Calculated properties

## D023 Al3Zr(114) / 2.6 O atoms per nm² / D023 Al3Zr(114) junction, bottom-up layer sequence, 0° between close-packed rows, leads aligned with one another
DFT-r2SCAN results
remark: an idealized interface
Q_Bader/A of the O: -4.7 e/nm²